Computed values

Formula & Case & Method & Remark & NQCC C_Q for ¹⁷O [MHz] \\
\hline
amorphous InGaZnO4 & O atom (bonded to 1 Ga and 2 Zn; 2.81 Å from the defect) at an O vacancy holding one H (charge -1; as H on metal; the missing O was bonded to 2 Ga and 2 Zn; nearest metals Zn at 2.0 Å, Ga at 2.0 Å, Zn at 2.0 Å, Ga at 2.4 Å and Zn at 3.3 Å) & HSE06 on r2SCAN geometries & such values missed their lab check; a learned potential made the glass; metals trap two of the electrons, and in HSE06 such forms are almost never as stable as charge +1 & 5.15 \\